First-principles data

Q: What does r2SCAN+rVV10 give for Mn-doped polar orthorhombic Hf0.5Zr0.5O2 (Pca2₁) with Mn on 6.25% of cation sites and charge-compensating vacancies on 3.12% of O sites (stress-free, one Hf15Zr15Mn2O62 SQS, homogeneous ferroelectric reversal along the tetragonal-mediated path) (remark: this method missed its lab check; real films switch at far lower fields)?
A: The forward-switching intrinsic E_c, from the steepest gradient of the energy–polarization path is 10.2 MV/cm and the E_c (intrinsic, max. path slope, backward) is 6.6 MV/cm.

Q: What does r2SCAN+rVV10 give for a free-standing HfO2 slab (parent phase: monoclinic P21/c, orientation: (011), cation layers: 8) (1 NH3 adsorbed on each surface per 37 Å² cell) (remark: not checked against measurements)?
A: The interlayer relaxation between cation layers 1 and 2 relative to the bulk (numbered from the surface, averaged over both faces) is -8.3 %, the interlayer relaxation between cation layers 2 and 3 relative to the bulk (numbered from the surface, averaged over both faces) is 2.8 %, the interlayer relaxation between cation layers 3 and 4 relative to the bulk (numbered from the surface, averaged over both faces) is -1.4 % and the interlayer relaxation between cation layers 4 and 5 relative to the bulk (numbered from the surface, averaged over both faces) is 0.9 %.

Task: estimate the CCSD(T)//ωB97X-D3(BJ) result for the gas-phase ligand exchange HfF4 + SiH2Cl2 → HfHF3 + SiHCl2F (remark: not checked against measurements; its basis overbinds saddles with such heavy atoms, so the barrier is probably too low).
Answer: enthalpy of the singlet transition state for step 2 of 2 relative to the separated reactants at 298 K 61.4 kJ mol⁻¹

Task: estimate the r2SCAN-D4//PBE0-D3(BJ) result for the gas-phase reaction CH3CHCHCCH → CH2CHCHCCH + H.
Answer: heat of reaction, ΔH, at 298 K 319.7 kJ mol⁻¹

Task: estimate the r2SCAN+rVV10 result for the reaction [C6H6N]* + Zr(NMe2)4 → NMe2* + [C6H6N]Zr(NMe2)3* (Zr(NMe2)4 = tetrakis(dimethylamido)zirconium) at a full inhibitor layer of aniline (bound by aniline → C6H6N* + ½ H2; 4.5 per nm²), less one molecule per cell, on bare TiN(100) slab (1.78 nm² surface unit cell) (remark: not checked against measurements; an unconfirmed saddle).
Answer: apparent barrier (transition state vs. separated reactants) 0.72 eV and activation energy from the adsorbed state 1.49 eV

Task: estimate the r2SCAN-D4//ωB97X-D3(BJ) result for the gas-phase dissociative ionization e⁻ + AlMe3(OMe2) → AlMe2(OMe2)⁺ + CH3 + 2 e⁻ (remark: not checked against measurements).
Answer: thermodynamic threshold energy at 0 K 8.18 eV

Task: estimate the r2SCAN on r2SCAN+rVV10 geometries result for a surface O atom (bonded to 3 Al, and to Zr of the adsorbate; 0.1 Å below the adsorbate-free surface's top heavy atom; one of 2 alike) beside intact adsorbed ZrCp(NMe2)3 on bare α-Al2O3 (0001) substrate (adsorption density 0.73 nm⁻²) (remark: partly dissociated, with a bond stretched by over 18%; at best metastable, as a reacted form is lower).
Answer: Bader charge on O in the ground state -1.65 e, Q_Bader of O (final state, incl. core-hole charge) -0.95 e and initial-state O 1s CLS range over like atoms (max − min) 0.38 eV

Task: estimate the DD-PBE0 on r2SCAN geometries result for an Cu atom inserted into amorphous GeS2 (-1 charge state, Fermi level at the middle of the gap, averaged over supercells using the most stable site in each) (remark: not checked against measurements; a learned potential made the glass; the guest binds to a flaw of the glass in some cells).
Answer: formation energy with μ_Cu set to the energy of an isolated Cu atom -3.53 eV

Task: estimate the binary-encounter-Bethe (BEB) theory on Hartree-Fock orbitals with an ωB97M-V threshold result for gaseous HfCp(OMe)2 (name: (cyclopentadienyl)dimethoxohafnium) (remark: not checked against measurements; Hartree-Fock's electronic state may differ from DFT's).
Answer: maximum total EI cross section 23.9 Å² and electron ionization (EI) cross-section peak energy 76 eV

Task: estimate the r²SCAN result for an O atom (bonded to 1 In, 1 Ga and 1 Zn; 3.98 Å from the defect) at an O vacancy holding one H (charge -1; as H on metal; the missing O was bonded to 2 In and 1 Zn; nearest metals In at 2.0 Å, In at 2.1 Å, Zn at 2.4 Å, Ga at 2.8 Å and Ga at 2.9 Å) in InGaZnO4 in the amorphous phase (remark: such values missed their lab check; a learned potential made the glass; metals trap two of the electrons, and in HSE06 such forms are almost never as stable as charge +1).
Answer: ¹⁷O QCC (C_Q) 4.34 MHz and asymmetry parameter of the nuclear quadrupole interaction 0.08

Q: What does r2SCAN+rVV10 + spin-orbit coupling give for a vacancy on an outer site of N in free-standing monolayer WSi2N4 (remark: such values missed their lab check)?
A: The (0/+) thermodynamic transition level above the valence band edge is 0.02 eV, the donor ionization energy (0/+) is 2.20 eV, the charge-state transition energy E(+1/0) on the absolute vacuum scale is -5.19 eV, the acceptor ionization energy (-/0) is 1.11 eV, the (-/0) thermodynamic transition level below the conduction band edge is 1.12 eV and the charge-state transition energy E(0/-1) on the absolute vacuum scale is -4.11 eV.

Task: estimate the LDA result for a coherent rutile TiO2/HfO2 multilayer with periodic (100) stacking (alternating 1 and 3 cation layers, zero stress, space group P2, axes of the ideal rutile cell) (remark: the same calculation in PBEsol on the r2SCAN+rVV10 structure missed its lab check).
Answer: clamped-ion permittivity ε_∞,a 5.05, electronic dielectric constant ε_∞ along b 5.08 and optical permittivity ε_∞ along c 5.49

Task: estimate the rev-vdW-DF2//r2SCAN+rVV10 result for the reaction Cl* + SiHCl3 → H* + SiCl4 on Si(100)-(2×1):Cl with one Cl per dimer atom (1.18 nm² surface unit cell) (remark: not checked against measurements).
Answer: ΔE_r for forming the adsorbed products from the non-interacting reactants -0.27 eV, reaction energy from the separated reactants to the separated products 0.03 eV and E_des of the gaseous product 0.30 eV

Q: What does ωB97M-V//ωB97X-D3(BJ) give for gaseous Ir(thd)(CO)2 (name: dicarbonyl(2,2,6,6-tetramethyl-3,5-heptanedionato)iridium) (remark: not checked against measurements)?
A: The vertical IP is 8.05 eV, the adiabatic ionisation potential (AIP) is 7.80 eV, the EA (vertical) is 0.24 eV, the adiabatic electron affinity is 0.60 eV and the vertical detachment energy of the anion is 0.88 eV.

Task: estimate the r2SCAN+rVV10//rev-vdW-DF2 result for the reaction Mo(CH2CHCH2)Cp(CO)* → MoCp(CO)* + CH2CHCH2* on Mo(110) (remark: this method puts whole depositions too far uphill; close to its periodic image, so may depend on the cell's size).
Answer: Δ_rE for separately adsorbed species -0.64 eV

Q: What does r2SCAN (VASP) give for substitutional Sn on the Si site at the (5,3) triple Shockley stacking fault on the (0001) plane in SiC [No. 186] (4H polytype, Zhdanov notation read towards the Si face, charge state 0) (remark: not checked against measurements)?
A: The segregation energy E_seg from a hexagonal site in the bulk to the site nearest the stacking-fault plane (negative values indicate attraction) is 0.045 eV and the segregation energy at the most stable site near the fault (relative to the bulk hexagonal site, negative if bound) is -0.002 eV.

Q: What does rev-vdW-DF2 give for the reaction Ir(CH2CHCHCH2)(Cp)* + O* → Ir(Cp)* + CH2CHCH(CH2)O* on Ir(111) (remark: this method puts whole depositions too far uphill)?
A: The Δ_rE for separately adsorbed species is -2.73 eV.

Task: estimate the HSE06 on r2SCAN geometries result for an O atom (bonded to 1 In, 2 Ga and 1 Zn; 3.78 Å from the defect) at interstitial H (charge -1; as H on metal; nearest metals In at 1.9 Å, In at 1.9 Å, Zn at 2.7 Å, In at 3.2 Å and In at 3.3 Å) in amorphous In-Ga-Zn oxide (In:Ga:Zn = 3:2:1) (remark: such values missed their lab check; a learned potential made the glass; usually not the lowest form at this charge; the sign means little, as η is near 1).
Answer: ¹⁷O QCC (C_Q) -2.67 MHz

Task: estimate the r2SCAN ΔSCF on HSE06 geometries result for a Si atom (bonded to 1 H at 1.58 Å, 1 O at 1.64 Å and 2 Si at 2.32 to 2.37 Å; bonded to the added H; 0.7 Å into the Si from the interface) at interstitial H (charge +1; 1.2 Å into the Si from the interface) in a stack of SiO2/Si(110) interface (remark: atoms' shifts narrowly missed their lab check; one small model of the interface; includes a wider rearrangement of the stack; the frozen core made Si's shifts 12% too large in test molecules).
Answer: Si 2p CLS vs. the same atom with the defect absent 1.20 eV

Task: estimate the r2SCAN+rVV10 result for Ce-substituted Pca2₁ HfO2, 6.25% of cation sites ((111) film, +1% biaxial strain, one Hf30Ce2O64 SQS) (remark: not checked against measurements).
Answer: a-axis lattice parameter 5.273 Å, b lattice parameter 5.070 Å and lattice parameter c 5.092 Å

Q: What does RPBE + transition-state theory with a kT/h prefactor give for a Si DB (Si_3 back-bonded) near SiO2/Si0.75Ge0.25(001), with Si0.75Ge0.25 strained to Si (0.8 Å into the Si0.75Ge0.25 from interface 2, total charge 0, reaction: Si-H → bare Si + H on a nearby anion) (remark: one path at one site in one model; the same calculation in HSE06 missed its lab check)?
A: The log10 k_f (k_f in s⁻¹, ZPE-corrected) at 125 °C is -20.1 and the log10 k_f (k_f in s⁻¹, ZPE-corrected) at 400 °C is -6.4.

Task: estimate the r2SCAN-D4//ωB97X-D3(BJ) result for the gas-phase dissociative electron attachment e⁻ + HfCl3(NHtBu) → HfCl3 + NHtBu⁻ (remark: not checked against measurements).
Answer: thermodynamic threshold energy at 0 K 3.73 eV

Task: estimate the r2SCAN+rVV10//rev-vdW-DF2 result for AlI/NiAl(110) with mixed Al/Ni termination (remark: the same calculation in rev-vdW-DF2 missed its lab check on binding energies).
Answer: Gibbs free energy change on adsorption (harmonic) at 200 °C and 10 Pa -1.71 eV, Gibbs free energy change on adsorption (harmonic) at 300 °C and 10 Pa -1.47 eV and Gibbs free energy change on adsorption (harmonic) at 400 °C and 10 Pa -1.22 eV

Task: estimate the PBE0-D3(BJ)//ωB97X-D3(BJ) result for the gas-phase silylation Ni(CH2CHCH2)Cp + SiH4 → Ni(SiH3)Cp + CH3CHCH2 (remark: not checked against measurements).
Answer: reaction enthalpy ΔH_r (298 K) 55.0 kJ mol⁻¹

Task: estimate the HSE06 on r2SCAN geometries result for an O atom (bonded to 1 In and 3 Zn; 3.99 Å from the defect) at interstitial H (charge +1; as a hydroxyl; nearest metals Ga at 2.3 Å, Zn at 2.4 Å, Ga at 2.8 Å, In at 3.1 Å and Zn at 3.2 Å) in amorphous In-Ga-Zn-O (In:Ga:Zn = 4:2:3) (remark: such values missed their lab check; a learned potential made the glass).
Answer: ¹⁷O QCC (C_Q) -1.27 MHz

Q: What does RPBE + transition-state theory with r2SCAN vibrations give for platinum–aluminum divacancy in Pt2Al3 [No. 164] (remark: the same calculation in r2SCAN missed its lab check on diffusion in compounds; a lower path may exist; an unusually large prefactor, for which the harmonic approximation is untested)?
A: The base-10 logarithm of the c-axis defect diffusivity in cm²/s at 300 °C is -18.4.

Task: estimate the r2SCAN + Landauer transport result for Mn on the Ru site at the Σ3 (111)[1-10] symmetric tilt grain boundary of CsCl-type RuAl (GB solute coverage = 3.24 atoms nm⁻²) (remark: this method missed its lab check on pure metals' clean boundaries; the functionals differ widely on the added resistance; what a magnetic solute adds depends strongly on the functional; may not be converged).
Answer: solute-induced increase in specific grain boundary resistance 0.14 fΩ m², area-normalized resistance 1.64 fΩ m², average reflection probability R 69.5 % and area-normalized Landauer conductance 0.4232 ×10¹⁵ S/m²

Q: What does rev-vdW-DF2 give for the band of the wag of CH2 bonded to C and Si (one mode per cell) at the reacting site after the step O-H* + Si(nPr)Cl3 → O-Si(nPr)Cl2* + HCl on (101) surface of α-cristobalite SiO2 with 4.9 Q³ silanols/nm² (1.6 nm² supercell) (remark: not checked against measurements; the product may have lower forms)?
A: The infrared intensity per cell for polarization perpendicular to the surface is 3.0 km/mol.

Q: What does RPBE on r2SCAN geometries give for slip by 1/2[1-10] on the (110) plane in TiC [No. 225] (3% out-of-plane tensile strain, with work against the resulting constant stress counted in the energy) (remark: not checked against measurements)?
A: The γ_usf with in-plane atomic positions held fixed and relaxation along the plane normal is 1581 mJ/m².

Task: estimate the rev-vdW-DF2 result for BH3* dissociation to BH2* + H* at the (0001) surface of ruthenium (remark: this method missed its lab check).
Answer: intrinsic activation energy of the surface step, from the adsorbed reactant 0.31 eV and E_TS relative to the gas-phase reactant -2.70 eV

Task: estimate the r²SCAN result for R3m InGaZnO4 with F substituted for 1.56% of the O atoms (7.7×10²⁰ cm⁻³) (crystal with Ga and Zn in separate layers, periodic array of neutral dopants, site beside 1 Ga and 3 Zn, at the undoped r2SCAN lattice, site symmetry 3m, no spin-orbit coupling) (remark: not checked against measurements; another form is close in energy, and other methods may prefer it).
Answer: Fermi energy referenced to the CBM (RBA, dopant-free host, same electron density) 1.000 eV and Fermi-level density of states N(E_F) for the same number of electrons in rigid host bands 1.5e+21 per eV per cm³

Task: estimate the r²SCAN result for P substituting for Al at the coincidence interface of Al-terminated θ-CuAl2(001) with TiN(001) (interfacial solute density of one atom per 0.72 nm², 1:4 surface cells in coincidence at 0°, TiN side strained by 0.3% and 0.3%) (remark: this method missed its lab check; an idealized interface, with no sites tried inside the TiN).
Answer: ΔW_sep per solute atom (Rice-Wang), solute on the TiN fracture surface, negative for embrittlement 0.55 eV and change in Griffith work of interfacial separation due to the solute, per unit area, solute on the TiN free surface after cleavage 0.12 J/m^2